DFT-r2SCAN predicts that HfO2:(Sr,Mo) in the polar Pca2₁ phase, on 6.25% and 6.25% of cation sites respectively (stress-free, one quasi-random Hf28Sr2Mo2O64 cell, single domain, axis 1 the long one and 3 along the polarization as counted from fluorite) (remark: not checked against measurements) has an elastic stiffness C44 of 83 GPa, an elastic stiffness C55 of 69 GPa and an elastic stiffness C66 of 109 GPa. rev-vdW-DF2 predicts that SiCl3 adsorbed on Ni-terminated δ-Ni2Si(100) (axes b < a < c) precovered with 3.8 SiCl per nm² (1.05 nm² cell) (remark: this method missed its lab check on clean surfaces) has a ΔE_form with HCl, SiH4 and H2 gases as the energy reference of -4.06 eV and a change in E_ads with respect to the pristine surface (positive = less strongly bound) of -0.10 eV. HSE06-D3(BJ)//r2SCAN+rVV10 gives the reaction Sc* + 3 F* + 2 CO(g) → Sc vacancy + ScF3(CO)2(g) at a top Sc atom (originally bonded to 6 F) on ScF3(100) surface at a six-coordinate site (1.62 nm² cell) (remark: not checked against measurements; includes a rearrangement of the surface; the vacancy's form may be peculiar to r2SCAN+rVV10) a net reaction energy per atom removed of 4.03 eV. r2SCAN+rVV10//rev-vdW-DF2 predicts that Zn(C2H5)2(ads) on Rh(111) with an initial acetylacetonate coverage of 1.9 per nm² (1.57 nm² cell, acac: acetylacetonate) (remark: the same calculation in rev-vdW-DF2 missed its lab check on clean surfaces; an adsorbed state may be short-lived; only a state on top of the layer, and a chemisorbed one may have been missed; it may split as it lands; the slab's lower magnetic state isn't used) has an adsorption energy E_ads (negative = bound) of -0.53 eV. DD-r2SCAN predicts that Cl on O's site next to a vacancy of O in Cu2O (Pn-3m) (in its lowest form at each charge) (remark: not checked against measurements) has an E(0/+) - E_VBM of 1.01 eV, a pressure coefficient of the (+1/0) charge transition level with respect to the valence band edge of -71 meV/GPa and a pressure coefficient of the depth of the (+1/0) charge transition level below the conduction band edge of 92 meV/GPa. r2SCAN+rVV10 predicts that CF on bare TiO2 anatase (101) (coverage 0.86 per nm², intact) (remark: a self-trapped state could be lower; the gap nearly closes, so it's sensitive to the cell and method; at best metastable, as a reacted form is lower in r2SCAN+rVV10; a bond of the surface opens) has a change in nonlocal dispersion energy on adsorption of -0.13 eV, a ZPE change on adsorption of 0.14 eV and a maximum harmonic frequency of the adsorbate of 1569 cm⁻¹. DFT-r2SCAN predicts that B on Ga's site at the Sb core of the 90° Shockley partial in GaSb (F-43m) (Burgers vector 1/6⟨112⟩, line along ⟨110⟩, glide plane (111), core structure: glide set, with the double-period reconstruction, one defect per 17.3 Å of line) has a B nearest-neighbour distance at the dislocation core (q = 0) of 2.33 Å, a Löwdin charge on B at the dislocation core in charge state 0 of -0.64 e, a separation between the most favourable binding site and the centre of the dislocation core in charge state 0 of 4.8 Å and an excess Voronoi volume, in the undecorated dislocation core, of the lowest-energy site for defect charge 0 of -3.4 %. DFT-HSE06 predicts that Co on La's site in hexagonal La2O3 (P-3m1) (charge +3, spin 5/2, about Cs symmetry, nucleus: La with 6 O at 2.33 to 2.63 Å, 3.56 Å from the atom with the most spin) (remark: hardly checked against measurements for such a metal; a lower, rearranged state exists; the isotropic part lacks core polarization) has a principal ¹³⁹La hyperfine coupling of smallest magnitude of 1.11 MHz, a ¹³⁹La A-tensor principal component (intermediate in magnitude) of 1.20 MHz and a largest-magnitude principal value of the ¹³⁹La hyperfine tensor of 5.33 MHz. r2SCAN ΔSCF on HSE06 geometries predicts that a Si atom (bonded to 2 O at 1.64 to 1.69 Å and 2 N at 1.69 to 1.77 Å; bonded to the added N; 1.7 Å into the amorphous Si4O5N2 from the interface) at an O vacancy with added NH (charge 0; 0.2 Å into the amorphous Si4O5N2 from the interface) in a stack of Si4O5N2-on-silicon system with (001) substrate orientation (remark: atoms' shifts narrowly missed their lab check; one small model of the interface; the frozen core made Si's shifts 12% too large in test molecules; includes this model's interface dipole) has a Si 2p CLS vs. the average BE inside defect-free Si of 3.60 eV. HSE06-D3(BJ)//r2SCAN+rVV10 with a ωB97M-V cluster correction predicts that the reaction O-H* + InMe3 → O-InMe2* + CH4 (first ligand exchange) on low-cristobalite SiO2(101) carrying 2.4 TMS-capped sites (OSiMe3) and 2.4 OH per nm² (1.63 nm² cell) (remark: r2SCAN+rVV10 missed its lab check on barriers) has an E_act (adsorbed reactants → TS) of 0.89 eV, a transition state energy ETS referenced to the non-interacting reactants of 0.16 eV, a transition-state energy relative to the adsorbed products of 1.55 eV and an overall Ea (max. rise from any state to a later state, incl. desorption) of 0.89 eV. rev-vdW-DF2 predicts that an ordered monolayer of the phosphonic acid C6H6F9O3P (R-PO(OH)2 → RPO3H* + ½ H2, R = 1H,1H,2H,2H-perfluorohexyl) on (110) face of bare tantalum (2.61 molecules per nm², 1 per cell) (remark: this kind of calculation missed its lab check) has a d_SAM (top uncoated-surface atom to top adsorbate atom, excl. H) of 8.5 Å. ωB97M-V/SMD//B3LYP-D4 with no outer waters gives the aqueous conversion of [CrO3(C2H4O2)] (tetrahedral, singlet, ligand bound by 1 carboxyl O, protonated at carboxyl O) to [CrO2(C2H3O2)(OH)] (trigonal bipyramidal, singlet, ligand bound by 2 carboxyl O) (balanced by liquid water; ligand, in any protonation state: acetate) (remark: not checked against measurements) a ΔG° at 25 °C of 11.1 kJ/mol. DFT-r2SCAN predicts that an O atom (bonded to 4 Zn; 3.44 Å from the defect) at an O vacancy (charge +2; the missing O was bonded to 1 In and 3 Zn; nearest metals Zn at 2.1 Å, Zn at 2.3 Å, In at 2.6 Å, Zn at 2.9 Å and Zn at 2.9 Å) in amorphous InZnO_x (In/Zn = 1/2) (remark: not checked against measurements; a learned potential made the glass; without the cell's charged background, about 0.2 eV higher per unit of positive charge; with the core hole its sign may differ) has an initial-state oxygen 1s core-electron binding energy minus its mean value in the film without defects of 0.15 eV and an O 1s binding energy shift in the initial-state approximation, relative to the same atom without the defect of 0.06 eV. ωB97X-D3(BJ) gives the reactant-side complex (gas-phase ligand exchange, TiH2F2 + BH3 → TiH3F + BH2F) (singlet) an entropy difference ΔS vs. free reactants (298 K, 1 bar) of -143.7 J/(mol K), a r_Ti–B (extra reactant–reactant bond) of 2.13 Å, a Mayer bond order (MBO) of the additional Ti–B bond linking the reactants of 0.61, a r_Ti–H (extra reactant–reactant bond) of 1.99 Å, a Mayer bond order (MBO) of the additional Ti–H bond linking the reactants of 0.24 and a r_H–B (extra reactant–reactant bond) of 1.28 Å. DFT-PBEsol gives polar orthorhombic (Pca21) Hf0.5Zr0.5O2 with Zn on 3.12% of the cation sites and compensating vacancies on 1.56% of the O sites ((111) film at +2% biaxial strain, one quasi-random Zr16Hf15ZnO63 cell, single domain, axis 1 the long one and 3 along the polarization as counted from fluorite) (remark: not checked against measurements) an elastic stiffness C11 of 274 GPa, an elastic stiffness C22 of 352 GPa, an elastic stiffness C33 of 357 GPa, an elastic stiffness C23 of 112 GPa, an elastic stiffness C13 of 78 GPa and an elastic stiffness C12 of 99 GPa. optB88-vdW//rev-vdW-DF2 predicts that the reaction Al(CH3CH(CH2)CH3)3* → Al(CH3CH(CH2)CH3)2* + CH3CH(CH2)CH3* on Al-terminated RuAl(100) precovered with 1.9 acac per nm² (1.61 nm² cell, acac: acetylacetonate) (remark: the same calculation in rev-vdW-DF2 missed its lab check on clean surfaces' barriers; the barrier may be too high, as the path starts above the reactants' lowest state; any barrier to entering the layer is left out; only an estimate, as no saddle converged) has a TS energy vs. gas-phase reactant of -1.19 eV. ωB97M-V//r2SCAN+rVV10 predicts that ZrCp(NMe2)3 adsorbed on bare wurtzite ZnO(10-10) (coverage 0.54 per nm², intact) (remark: not checked against measurements; partly dissociated, with a bond stretched by over 18%) has an adsorption energy (negative if bound) of -3.31 eV. r2SCAN on HSE06 geometries gives the Mn-vacancy pair (Mn_Ga–V_N) in wurtzite gallium nitride (P6_3mc) (charge +3, spin 2, about Cs symmetry, nucleus: Ga with 4 N at 1.92 to 1.99 Å, 3.13 Å from the atom with the most spin, mean of 2 alike) (remark: the isotropic part lacks core polarization; in a test radical the isotropic part was over 25% off the all-electron value) a ⁶⁹Ga isotropic hyperfine coupling of 10.7 MHz and a b(⁶⁹Ga) (axial hf term, A∥ = a + 2b) of 0.67 MHz. ωB97X-D3(BJ) gives the reactant-complex minimum on the gas-phase potential energy surface for the oxidative addition MoCl4 + H2S → MoH(SH)Cl4 (triplet) a S–H distance (bond broken in the reaction) of 1.34 Å, a S–H Mayer BO (bond cleaved in the reaction) of 0.95, a Mo-S internuclear distance for the bond formed in going from reactants to products of 2.61 Å, a Mayer bond order of the Mo–S bond formed in the reaction of 0.51, a Mo-H internuclear distance for the bond formed in going from reactants to products of 3.13 Å and a Mayer bond order of the Mo–H bond formed in the reaction of 0.00. r2SCAN on HSE06 geometries predicts that the Mg-N pair (Mg_Si–N_C) in 4H-silicon carbide (4H polytype, charge +1, spin 1, on the hexagonal site of C and the quasi-cubic site of Si, about Cs symmetry, nucleus: C with 3 Si at 1.85 to 1.87 Å and 1 Mg at 2.13 Å, with the most spin, mean of 2 alike) has a Voronoi atomic spin population ρ of 0.400 electrons. ωB97M-V/SMD//B3LYP-D4 with no outer waters gives aqueous [Ag(C2O4)(OH)]²⁻ (linear, singlet, ligand bound by 1 carboxyl O; ligand, in any protonation state: oxalate) a HOMO energy of -8.994 eV, an ε_LUMO (orbital may be diffuse) of 0.834 eV, a solvation free energy (continuum model) of -815.4 kJ/mol and a molecular dipole moment referenced to the center of mass of 13.63 D. DD-PBE0 on r2SCAN geometries predicts that one excess Ta atom in hydrogenated a-SiN at 20 at.% H (charge +1, Fermi level at mid-gap, mean over cells' lowest sites) (remark: not checked against measurements; the glass is a bond-switching model; the glass settled further in some cells) has an insertion energy relative to an isolated Ta atom of -5.89 eV. DFT-HSE06 predicts that an extra hydrogen atom in an interstitial position near the boundary between HfO2/SiO2 and the (001) face of Si0.75Ge0.25 strained to match silicon (1.3 Å into the amorphous SiO2 from interface 1, the upper (001) face of Si0.75Ge0.25 against SiO2, bonded to 1 Si at charge +1, bonded to 1 Si at charge -1, Fermi level at the VBM of Si0.75Ge0.25, against H2 molecules) (remark: one site in one model; not checked against measurements) has a defect formation energy in charge state -1 of 1.04 eV. r2SCAN on r2SCAN+rVV10 geometries gives a surface N atom (bonded to 2 Si, and to Ta of the adsorbate; 0.2 Å below the adsorbate-free surface's top heavy atom) beside intact adsorbed TaCl5 on β-Si3N4 (0001) surface without adsorbates (coverage 0.67 per nm²) (remark: the surface is metastable, as it has a lower form; partly dissociated, with a bond stretched by over 18%; less sure, as electrons probably drifted into a level that the hole pulls down) a final-state Bader charge of N, including the core-hole charge of -1.56 e. DFT-r2SCAN gives an In atom (bonded to 6 O; 3.51 Å from the defect) at an O vacancy holding one H (charge -1; as H on metal; the missing O was bonded to 3 In; nearest metals In at 2.0 Å, In at 2.1 Å, In at 2.3 Å, In at 3.1 Å and In at 3.3 Å) in amorphous In-Ga-Zn oxide (In:Ga:Zn = 4:1:1) (remark: not checked against measurements; a learned potential made the glass; metals trap two of the electrons, and in HSE06 such forms are almost never as stable as charge +1; includes a lasting rearrangement of the glass; without the cell's charged background, about 0.2 eV higher per unit of positive charge; with the core hole its sign may differ) an initial-state indium 1s core-electron binding energy minus its mean value in the film without defects of 0.32 eV and an In 1s binding energy shift in the initial-state approximation, relative to the same atom without the defect of 0.00 eV. G0W0@ωB97X-D3(BJ)//ωB97X-D3(BJ) predicts that gaseous SnF4 (name: tin tetrafluoride) (remark: not checked against measurements) has an ionisation energy of occupied level 2, counted from the highest, degenerate levels grouped of 17.3 eV, an ionisation energy of occupied level 3, counted from the highest, degenerate levels grouped of 19.8 eV and an ionisation energy of occupied level 4, counted from the highest, degenerate levels grouped of 37.1 eV. DFT-r2SCAN gives α-Ga2O3 (R-3c) with Ge/(Ge+Ga) = 6.25% (2.6×10²¹ cm⁻³) (periodic array of neutral dopants, at the undoped r2SCAN lattice, no spin-orbit coupling) (remark: the same calculation in HSE06 missed its lab check) a free-carrier optical mass for light polarised along c (rigid-band host, equal electron concentration) of 0.563 m_0 and a m*_opt ⊥ c (undoped host, rigid bands, same n) of 0.526 m_0. r2SCAN on r2SCAN+rVV10 geometries gives the reaction Si-H + HCl → Si-Cl + H2 of one molecule with one Si-H bond in a-Si:H supercell of composition H12Si108 (hydrogen atomic fraction 10%) (at one 1.5 Å bond picked as typical, with the attacked Si bonded to H at 1.50, Si at 2.38, Si at 2.39 and Si at 2.41 Å, and the leaving H to 1 Si) (remark: barely checked against measurements; a learned potential made the glass; some cells of the glass have a lower form; probably about 0.2 eV too low, to judge by coupled cluster on molecules) a ΔE‡ (relative to the separated gas molecule and glass) of 1.53 eV. DFT-r2SCAN gives an In atom (bonded to 5 O; to 6 O without the defect; 2.36 Å from the defect) at an O vacancy holding one H (charge +1; as H on metal; the missing O was bonded to 4 In; nearest metals In at 2.2 Å, In at 2.3 Å, In at 2.3 Å, In at 2.4 Å and In at 3.6 Å) in amorphous InGaO_x (In/Ga = 3/1) (remark: not checked against measurements; a learned potential made the glass; without the cell's charged background, about 0.2 eV higher per unit of positive charge; with the core hole its sign may differ) an initial-state indium 1s core-electron binding energy minus its mean value in the film without defects of 0.43 eV and an In 1s binding energy shift in the initial-state approximation, relative to the same atom without the defect of 0.49 eV. ωB97M-V/SMD//B3LYP-D4 gives the first transition state in the aqueous cleavage of the Si-Sb bond of Si(OH)3-SbH2 (a cluster model of antimony-doped silicon) by HF (3 further explicit waters, etchant at 1 mol/L, associative path; at this point: Si-F forms and 2 H transfers) a WBI(Si–Sb_leaving) of 0.85, an IAO charge on the central Si atom of 1.56 e, an IAO atomic charge on the departing Sb atom of 0.03 e and a Wiberg bond order (WBO) of the forming silicon–fluorine bond of 0.35. r2SCAN+rVV10 predicts that a neutral Sn atom on Ga's site in unpassivated clean GaAs(110) surface (1.35 nm² cell) has a Bader charge of Sn in the topmost layer of 0.63 e, a net atomic charge of Sn from Bader analysis, second layer of 0.77 e, a QTAIM charge of the Sn atom in the third atomic layer of 0.81 e, a Bader charge of the Sn atom in the fourth atomic layer of 0.83 e and a Bader partial charge on tin in the 6th atomic layer of 0.81 e. ωB97X-D3(BJ) gives gaseous Hf(NHSiH2NHSiH2OCH3)(CH3O)2Cp a molecular dipole moment of 2.14 D.